DFT results

Q: What does DD-r²SCAN give for interstitial O in monoclinic HfO2 in P21/c (net spin 0 μB at charge 0 and 1 μB at charge -1) (remark: a lower electronic state was found; one charge is never the lowest (negative U); one vibration describes it poorly; from an extrapolated curve; such values missed their lab check)?
A: The Huang–Rhys factor S for relaxation in charge state -1 from the geometry of charge state 0 is 140.

Task: estimate the HSE06 result for the vacancy–vacancy complex (Va_N–Va_Si) in beta-trisilicon tetranitride (on the N site with 3 Si neighbours at a mean 1.74 Å, net spin 0 μB at charge -1 and 1 μB at charge -2, in a metastable form at charge -2) (remark: a lower electronic state was found; one charge is never the lowest (negative U); one vibration describes it poorly; such values missed their lab check).
Answer: Huang–Rhys factor S for relaxation in charge state -1 from the geometry of charge state -2 26, effective phonon energy ħΩ in charge state -1, along the -1/-2 configuration coordinate 93 meV, Huang–Rhys factor S for relaxation in charge state -2 from the geometry of charge state -1 99 and effective phonon energy ħΩ in charge state -2, along the -1/-2 configuration coordinate 29 meV

Q: What does r²SCAN give for the nitrogen–vacancy complex (N_O–Va_O) in indium gallium zinc oxide (InGaZnO4) in P2/m (with its cations ordered, on the O site with 2 Ga + 2 Zn neighbours at a mean 2.03 Å and the O site with 3 In + 1 Zn neighbours at a mean 2.12 Å, net spin 0 μB at charge +3 and 1 μB at charge +2) (remark: one charge is never the lowest (negative U); a lower electronic state was found; the pair isn't bound at some charges; an unsure charge correction; one charge would lose its carrier to a band; one vibration describes it poorly; such values missed their lab check)?
A: The Huang–Rhys factor S for relaxation in charge state +3 from the geometry of charge state +2 is 30, the effective phonon energy ħΩ in charge state +3, along the +3/+2 configuration coordinate is 26 meV and the effective phonon energy ħΩ in charge state +2, along the +3/+2 configuration coordinate is 36 meV.

Task: estimate the HSE06 result for a selenium atom occupying an oxygen lattice site (Se_O) in α-aluminum(III) oxide (net spin 0 μB at charge +2 and 1 μB at charge +1) (remark: one charge is never the lowest (negative U); a lower electronic state was found; one vibration describes it poorly; such values missed their lab check).
Answer: Huang–Rhys factor S for relaxation in charge state +2 from the geometry of charge state +1 53, effective phonon energy ħΩ in charge state +2, along the +2/+1 configuration coordinate 37 meV, Huang–Rhys factor S for relaxation in charge state +1 from the geometry of charge state +2 91, effective phonon energy ħΩ in charge state +1, along the +2/+1 configuration coordinate 26 meV and PL band width W(0 K) for electron capture by the +2 state 0.68 eV

Task: estimate the HISS result for a vacancy of Si in alpha-quartz SiO2 in P3221 (net spin 0 μB at charge 0 and 1 μB at charge -1, in a metastable form at charge 0) (remark: may be a broken-symmetry spin state; one charge is never the lowest (negative U); one vibration describes it poorly; such values missed their lab check).
Answer: Huang–Rhys factor S for relaxation in charge state 0 from the geometry of charge state -1 110, effective phonon energy ħΩ in charge state 0, along the 0/-1 configuration coordinate 17 meV, Huang–Rhys factor S for relaxation in charge state -1 from the geometry of charge state 0 47, effective phonon energy ħΩ in charge state -1, along the 0/-1 configuration coordinate 31 meV and PL FWHM (0 K, hole capture, initial charge -1) 0.61 eV